Formula & Space group & Case & experiment & Theory & Remark & Result \\
\hline
Y₂SiWO₈ & No. 82 & - & - & r2SCAN & doubtful & hole conductivity effective mass (directional harmonic mean) 4.066 m₀ \\
Mg₂ZrPbO₆ & No. 146 & biaxially strained by +3% in the (0001) plane, cell otherwise fixed & - & SCAN & doubtful & hole conductivity effective mass (directional harmonic mean) 2.422 m₀ \\
Bi₂Se₃ & No. 159 & - & Bi2Se3 (R-3m): hole mass 0.25 m_e (cyclotron mass, B perpendicular to c) & PBEsol+D3(BJ) & doubtful & hole conductivity effective mass (directional harmonic mean) 0.707 m₀ \\
NaLiV₂Se₃S & No. 12 & - & - & r²SCAN+D3(BJ) & - & hole conductivity effective mass (directional harmonic mean) 1.172 m₀ \\
MoSe₂ & No. 187 & under an applied pressure of 2 GPa & MoSe2 (phase not stated): hole mass 0.67 m_e (monolayer, spin-resolved, lighter of two spin-split valence bands) & vdW-DF-cx & - & hole conductivity effective mass (directional harmonic mean) 0.989 m₀ \\
ZnTe & No. 62 & under an applied pressure of 1 GPa & ZnTe (F-43m) at ambient pressure: hole mass 0.65 m_e (298 K) & r2SCAN & - & hole conductivity effective mass (directional harmonic mean) 0.300 m₀ \\
hexagonal BN & - & -4.5% (0001) biaxial strain & - & LDA & doubtful & hole conductivity effective mass (directional harmonic mean) 0.858 m₀ \\
C₁₈H₄F₄N₄S₄ & No. 2 & - & - & r²SCAN+D3(BJ) & - & hole conductivity effective mass (directional harmonic mean) 2.701 m₀ \\
C7Cl5N & Pc & - & - & HSE06+D3 & doubtful & hole conductivity effective mass (directional harmonic mean) 3.124 m₀ \\
RuAsTe & No. 4 & - & - & PBEsol & - & hole conductivity effective mass (directional harmonic mean) 0.746 m₀ \\
C8H20Cl4Se2Sn & P21/c & - & - & rVV10 & - & hole conductivity effective mass (directional harmonic mean) 2.767 m₀ \\
Na₃BrI₂ & No. 8 & ordered, space group P1 & - & LDA & doubtful & hole conductivity effective mass (directional harmonic mean) 1.314 m₀ \\
C4H10Te & P1 & - & - & rVV10 & doubtful & hole conductivity effective mass (directional harmonic mean) 3.647 m₀ \\
Pb3SnS2Se2 & Pmm2 & - & - & r2SCAN & doubtful: the gap is so narrow that the bands may be inverted & hole conductivity effective mass (directional harmonic mean) 0.099 m₀ \\
BaCaSnO₄ & No. 36 & - & - & PBEsol & doubtful & hole conductivity effective mass (directional harmonic mean) 1.937 m₀ \\
Mg₆TiSe₈ & No. 225 & - & - & PBEsol+U & - & hole conductivity effective mass (directional harmonic mean) 0.418 m₀; VRH shear modulus G 36.59 GPa; E_VRH 90.03 GPa; elastic constant C11 108.9 GPa; elastic constant C12 28.96 GPa \\
C₂H₆Hg & No. 14 & - & - & r²SCAN+D3(BJ) & doubtful & hole conductivity effective mass (directional harmonic mean) 1.939 m₀ \\
Pb₃Zn₂S₂Te₃ & No. 44 & - & - & BEEF-vdW & - & hole conductivity effective mass (directional harmonic mean) 0.519 m₀ \\
C₁₄H₈N₂ & No. 4 & under an applied pressure of 3 GPa & - & SCC-DFTB+LJ (tight binding) & doubtful: this method may have relaxed the cell to another structure than the given one & hole conductivity effective mass (directional harmonic mean) 4.882 m₀ \\
C₂H₈CdN₂O₄Te₂ & No. 14 & under an applied pressure of 8 GPa & - & HLE16 & doubtful & hole conductivity effective mass (directional harmonic mean) 1.696 m₀ \\
InGaSTe & No. 46 & under an applied pressure of 4.5 GPa & - & HSE06 & doubtful: the gap is so narrow that the bands may be inverted & hole conductivity effective mass (directional harmonic mean) 0.183 m₀ \\
LaYScAlO6 & R3 & - & - & r2SCAN & doubtful & hole conductivity effective mass (directional harmonic mean) 1.087 m₀ \\
chalcopyrite ZnGeP2 & I-42d & -1% biaxial strain in the (110) plane & unstrained ZnGeP2 (chalcopyrite, I-42d): hole mass 0.5 m_e & vdW-DF2 & - & hole conductivity effective mass (directional harmonic mean) 0.116 m₀; strain energy per atom 2.249 meV/atom; direction-averaged in-plane stress σip (positive for tension) -1.412 GPa \\
Mg₂Zn₃S₄Te & No. 160 & - & - & TASK & - & hole conductivity effective mass (directional harmonic mean) 0.453 m₀; median optical transition energy E_med 7.810 eV \\
Sc2S3 & Fddd & at 0.5 GPa & - & r²SCAN+D3(BJ) & - & hole conductivity effective mass (directional harmonic mean) 0.462 m₀ \\
NaHg2GaS4 & I-42m & +2.25% biaxial strain in the (001) plane, other dimensions held & - & r2SCAN & - & hole conductivity effective mass (directional harmonic mean) 0.376 m₀; strain energy per atom 8.188 meV/atom; direction-averaged in-plane stress σip (positive for tension) 2.332 GPa \\
Yb₄As₂O & No. 139 & - & - & r2SCAN & 4f levels left out & hole conductivity effective mass (directional harmonic mean) 0.425 m₀; median optical transition energy E_med 4.532 eV \\
K₄InBrCl₄ & No. 8 & +1.2% (001) biaxial strain & - & r2SCAN & - & hole conductivity effective mass (directional harmonic mean) 1.022 m₀; strain energy per atom 0.773 meV/atom; direction-averaged in-plane stress σip (positive for tension) 0.404 GPa \\
Ba₂PbUO₆ & No. 225 & - & - & PBEsol & - & hole conductivity effective mass (directional harmonic mean) 1.988 m₀ \\
monoclinic ZnWO₄ & - & using the MnWO₄ cell parameters & - & PBEsol & doubtful & hole conductivity effective mass (directional harmonic mean) 1.578 m₀ \\
ZrSn2PtS8 & P3m1 & +3% uniaxial strain along [1-100], other dimensions held & - & r²SCAN+rVV10 & doubtful & hole conductivity effective mass (directional harmonic mean) 2.709 m₀ \\
K2PbCd2Te4 & C2/m & - & - & PBEsol & - & hole conductivity effective mass (directional harmonic mean) 0.532 m₀ \\